DFT results

Formula  Symmetry  Case  Theory  Remark  Result
NaCaCrH6  F-43m  Zn substituting for Cr, 1 in 4  HISS  -  computed largest E_g near the Fermi energy 2.320 eV; computed energy gap between occupied and unoccupied states 0.000 eV; total magnetic moment per cell 10 μB; largest single-site spin moment (m_max) 2.302 μB
MgHgTe2  Pmn21, No. 31  In_Hg defect, 1-in-8 replacement  DFT (LDA)  doubtful: it includes the strain energy of another functional's geometry  energy of substitution 0.4 eV
Sc2AlSi2  P4/mbm  -  DFT-PBEsol  -  mean density of states in a window of roughly ±0.2 eV centred on E_F 0.333 states/eV per atom
YBiV2O8(100)  I-4m2, No. 119  slab thickness = 7.2 Å  HSE12+SOC  doubtful: it includes the strain energy of another functional's geometry  surface energy σ 0.4 J/m²